When Tl2UI4Br2 (C2/m) is calculated with r²SCAN+U, the average electron effective mass is 7.40 m0.